Q: What does B2GP-PLYP-D3(BJ)//ωB97X-D3(BJ) give for gaseous WOCl4(thf) (name: tetrachlorooxo(tetrahydrofuran)tungsten) (remark: not checked against measurements)?
A: The vertical ionization energy is 10.65 eV, the adiabatic ionization energy is 9.47 eV, the vertical electron affinity is 2.78 eV, the adiabatic electron affinity is 3.07 eV and the anion vertical detachment energy is 3.24 eV.

Task: estimate the ωB97M-V/SMD//B3LYP-D4 result for Ga(OH)F(H2O)-OGa(OH)2(H2O) in an aqueous medium (before reaction begins at the bond denoted by the dash).
Answer: Ga-O Wiberg bond order (bond to the leaving group) 0.47, intrinsic atomic orbital charge on the central Ga 1.46 e, intrinsic atomic orbital charge on the leaving O -0.82 e, HOMO energy -11.099 eV and LUMO energy (may be a diffuse state) 0.247 eV

Q: What does RPBE on r²SCAN geometries give for interstitial Sb in amorphous W50Si20N30 (relaxed from the largest voids, site-averaged) (remark: the same calculation in r2SCAN missed its lab check; a learned potential made the glass; a lower path may be missing; an estimate, as the glass settled further at some sites; other atoms move most in some hops; single hops understate the barrier to diffusion)?
A: The solution energy at the easiest hop's saddle (against bulk Sb) is 2.89 eV.

Q: What does PBEsol ΔSCF on r²SCAN+rVV10 geometries give for a Ga atom (bonded to 3 Br, and to O of the surface) of intact adsorbed GaBr3 on hydroxylated (0001) surface of α-Al2O3 with a bridging OH density of 15.3 nm⁻² (coverage 0.73 × 10¹⁴ cm⁻²) (remark: its lab check passed, but had no case like this; its calibration, in a metal, may not carry over)?
A: The core-level Ga 2p3/2 binding energy (from the vacuum level of the adsorbate-free surface, calibrated to one measured line) is 1122.87 eV.

Task: estimate the PBEsol ΔSCF on r²SCAN+rVV10 geometries result for a C atom (bonded to 3 H and Al; one of 2 alike) of intact adsorbed AlMe2(OiPr) on clean α-quartz SiO2(0001), reconstructed with Si–O–Si bridges (coverage 0.70 × 10¹⁴ cm⁻²) (remark: its lab check passed, but had no case like this).
Answer: core-level C 1s binding energy (from the vacuum level of the adsorbate-free surface, calibrated to one measured line) 289.07 eV

Q: What does r2SCAN give for vacancy-mediated Re diffusion in tantalum disilicide (TaSi2) in P6_222 (substitutional on the Ta site, paired with V_Ta)?
A: The Bader charge of Re (at the transition state) is -0.58 e, the magnetic moment of Re (at the transition state) is 0 μB, the relaxation volume (at the transition state) is -0.7 Å³, the shortest Re-Si distance (at the transition state) is 2.52 Å and the shortest Re-Ta distance (at the transition state) is 3.21 Å.

Q: What does r2SCAN give for an O atom (bonded to 3 Ga; 3.38 Å from the defect) at an O vacancy with one H 3.0 Å away (charge -1; as H on metal; the missing O was bonded to 3 Ga; the metals nearest to the vacant site are Ga at 1.5 Å, Ga at 1.8 Å, Ga at 2.3 Å, Ga at 3.2 Å and Ga at 3.5 Å) in amorphous Ga2O3 (remark: such values missed their lab check; a learned potential made the glass; metals trap two of the electrons)?
A: The quadrupole coupling C_Q of ¹⁷O is 5.71 MHz and the field-gradient asymmetry η is 0.27.

Task: estimate the r²SCAN + defect scattering theory result for the C_Al-derived rearranged defect in triniobium aluminide (Nb3Al) in Pm-3n (remark: not checked against measurements; the lattice has imaginary phonons in one or more functionals; may not be converged with the cell's size; a host atom left its site as it relaxed; probably only metastable against splitting into two defects).
Answer: residual resistivity in the dilute limit 54.7 μΩ cm per at.%

Task: estimate the TASK result for C on Hf's site near the interface of monoclinic HfO2(001) on amorphous SiO2 (0.4 Å into monoclinic HfO2 from interface 2, site bonded to 7 O) (remark: one site in one model; a metastable level in HSE06; includes a wider rearrangement of the stack; involves a charge at which the stack's own anions bond to each other; the same calculation in HSE06 missed its lab check).
Answer: transition level above valence band of monoclinic HfO2 (+2/+1) 0.48 eV

Q: What does HSE06 give for N_O near the a-SiO2/a-InGaZnO4 interface (site with 2 Si and 1 Zn neighbors in amorphous SiO2, 1.3 Å away from interface 1) (remark: one site in one model; this method missed its lab check; includes rebonding)?
A: The mass-weighted displacement ΔQ between the charge states (+1/0) is 7.2 amu^½ Å.

Task: estimate the ωB97X-D3(BJ) result for the gas-phase protonolysis TS for Sn(CH3)F3 + HF → SnF4 + CH4 (along the singlet reaction coordinate).
Answer: H-C distance (forming bond) 1.35 Å and H-C Mayer bond order (forming bond) 0.46

Task: estimate the rev-vdW-DF2//r²SCAN+rVV10 result for the etch step Cl2(g) → Cl (on a further Ge) + Cl (on the site's own Ge), with the surface's Ge-Ge and Ge-Ge parted, and Ge-H formed (the first reaction of Cl2 near the Ge-Ge chain bond of (*Ge)(*GeH)2GeH) on H-terminated Ge(110) (one H per surface Ge atom) (computational cell spanning 1.36 nm² in the surface plane) (remark: not checked against measurements).
Answer: adsorption energy before reaction (negative if bound) -0.25 eV and reaction energy (from the separated reactants to the product) -1.40 eV

Task: estimate the r2SCAN result for vacant O site near the boundary between HfO2 and GaN(0001) (3.5 Å into amorphous HfO2 from interface 2 (N face, (000-1), of GaN), site bonded to 4 Hf, EF at the GaN VBM, relative to O2 molecules) (remark: one site in one model; not checked against measurements).
Answer: formation energy (charge +1) 3.82 eV and formation energy (charge 0) 6.52 eV

Q: What does r²SCAN + T-matrix and Boltzmann transport give for interstitial Mg in rutile GeO2 in P42/mnm (charge +2, no free-carrier scattering, 1e20 defects/cm³, averaged over directions) (remark: this method missed its lab check on dopants that give free carriers; the defect's scattering is probably a little low)?
A: The lattice thermal conductivity at 300 K (free paths limited by boundaries to 20 nm) is 11.5 W/(m K), the lattice thermal conductivity at 300 K (free paths limited by boundaries to 100 nm) is 18.1 W/(m K) and the lattice thermal conductivity at 300 K (free paths limited by boundaries to 1000 nm) is 26.3 W/(m K).

Task: estimate the r²SCAN on r²SCAN+rVV10 geometries result for a C atom (bonded to 3 H and C; one of 4 alike) of intact adsorbed Zr(NEtMe)4 on Ir(111) (clean surface) (coverage 0.63 × 10¹⁴ cm⁻²) (remark: a charge-transfer final state, so the main line may lie higher).
Answer: Bader charge of C (with the core hole, counting its charge) -1.10 e and adsorbate's gain of Bader electrons with the core hole (which overstates the charge transfer) 0.51

Q: What does ωB97M-V/SMD//B3LYP-D4 give for the aqueous cleavage of the Si-Si bond of SiF3-SiH2SiH3 (a cluster model of silicon) by HF (3 further explicit waters, etchant at 1 mol/L, associative path) (remark: this method missed its lab check)?
A: The Gibbs energy of the reactant complex relative to the separated reactants (25 °C) is 20.4 kJ/mol, the Gibbs energy of the first transition state relative to the separated reactants (Si-F forms and 2 H transfers, 25 °C) is 23.8 kJ/mol, the Gibbs energy of the intermediate relative to the separated reactants (adduct, 25 °C) is 2.4 kJ/mol, the Gibbs energy of the second transition state relative to the separated reactants (Si-Si breaks and H transfer, 25 °C) is 92.3 kJ/mol and the Gibbs energy of the product complex relative to the separated reactants (25 °C) is -105.7 kJ/mol.

Task: estimate the HSE06 on r²SCAN geometries result for an O atom (bonded to 2 In and 2 Zn; 3.76 Å from the defect) at interstitial H (charge -1; as a hydroxyl; nearest metals Zn at 2.3 Å, Zn at 2.3 Å, Zn at 2.6 Å, In at 2.6 Å and In at 2.6 Å) in amorphous In-Zn-O with In:Zn = 1:5 (remark: such values missed their lab check; a learned potential made the glass; metals trap two of the electrons, and in HSE06 such forms are almost never as stable as charge +1).
Answer: quadrupole coupling C_Q of ¹⁷O 1.51 MHz

Q: What does r²SCAN+rVV10 give for the polar Pca2₁ phase of Hf0.5Zr0.5O2 with 3.12 cat.% Mg and 3.12 cat.% W (stress-free, one SQS (Hf15Zr15MgWO64), homogeneous switching, polar layers become spacers and spacers become polar) (remark: not checked against measurements)?
A: The energy of the reversed state relative to the start, with the dopants left in place is -0.9 meV per formula unit and the spontaneous polarization (half the charge switched along c) is 52.9 μC/cm².

Q: What does r2SCAN give for scandium trialuminide (Al3Sc) in Pm-3m (L12, balanced biaxial stretching of the (110) plane (equal strains), normal direction free to relax)?
A: The mean in-plane true stress (at 12% biaxial strain) is 14.5 GPa.

Task: estimate the HISS result for N_O near the a-HfO2/a-InGaZn4O7 interface (site with 3 Hf and 1 Zn neighbors in amorphous HfO2, 2.8 Å away from interface 2) (remark: one site in one model; a metastable level in HSE06; includes a wider rearrangement of the stack; the same calculation in HSE06 missed its lab check).
Answer: transition level above valence band of amorphous InGaZn4O7 (+3/+2) 1.88 eV

Q: What does LAK with a full core hole on r²SCAN geometries give for an O atom (neighbours Ga at 1.84 Å (which has 4 O), Zn at 1.89 Å (4 O), Ga at 1.90 Å (4 O); 2.04 Å from the defect) at an O vacancy (charge +2; the missing O was bonded to 1 Ga and 2 Zn; nearest metals Zn at 1.9 Å, Ga at 2.2 Å, Zn at 2.6 Å, Ga at 3.2 Å and Ga at 3.9 Å) in amorphous Ga-Zn-O with Ga:Zn = 1:2 (1 eV broadening, energies calibrated against the measured ZnO peak) (remark: such values missed their lab check; a learned potential made the glass; includes a lasting rearrangement of the glass)?
A: The onset of the O K-edge absorption (where the cross-section reaches 0.25 Mb) is 532.42 eV, the centroid of the O K-edge absorption (over 528 to 548 eV) is 538.54 eV, the peak energy of the O K-edge absorption (1st of 3 peaks) is 535.0 eV, the peak energy of the O K-edge absorption (2nd of 3 peaks) is 543.5 eV and the peak energy of the O K-edge absorption (3rd of 3 peaks) is 547.0 eV.

Q: What does rev-vdW-DF2 give for the band of the in-plane vibration of H bonded to three Mo (mixed with the up-and-down vibration of H bonded to three Mo; the lower in wavenumber of 2 such; one mode per cell) at the reacting site before the step NMe2* + H* → HNMe2 (earlier: HNMe2 dissociates at a bond to H) on Mo(110) (clean) (cell covering 1.1 square nanometres) (remark: such values missed their lab check in r2SCAN+rVV10)?
A: The harmonic wavenumber is 753 cm-1.

Q: What does HSE06 give for H incorporated on the Te sublattice in ordered Mg0.75Cd0.25Te in P-43m (atomically ordered alloy) (remark: this method missed its lab check)?
A: The highest stable charge is 1 e and the lowest stable charge is -1 e.

Task: estimate the optB86b-vdW on r²SCAN geometries result for Si in solid solution in hafnium(IV) carbide (HfC) in Fm-3m (Δμi ≤ 0 and vacancy E_f ≥ 0 as the only bounds on the rich limits, no limits from other compounds) (remark: the same calculation in r2SCAN missed its lab check; this route is in doubt).
Answer: equilibrium activation energy of diffusion by Hf vacancies, from its most stable site (Hf-rich) 13.69 eV and equilibrium activation energy of diffusion by Hf vacancies, from its most stable site (C-rich) 9.44 eV